DFT results

* Y3Co11B4 (P6/mmm, no. 191): r²SCAN K0 179 GPa
* Ti3SnO7 (P21/m): r²SCAN K0 155 GPa